Simulation summary

Calculations on ScZrRuCu [F-43m] with MACE-MPA-0 (machine-learned potential) (remark: without LO-TO splitting) yield a highest-frequency Γ mode without LO–TO splitting of 216 1/cm.

Calculations on HgMn2SeTe2 [Cm] with PBEsol (remark: not the ground state; without LO-TO splitting) yield a highest-frequency Γ mode without LO–TO splitting of 214 1/cm.

Calculations on La2InSbTe6 [Cm] with r2SCAN+D3(BJ) (remark: without LO-TO splitting) yield a highest-frequency Γ mode without LO–TO splitting of 172 1/cm.

Calculations on Fr2CuAgTiS4 [C222] (+2% uniaxial strain along [010], other dimensions held) with PBEsol (remark: without LO-TO splitting) yield a highest-frequency Γ mode without LO–TO splitting of 418 1/cm.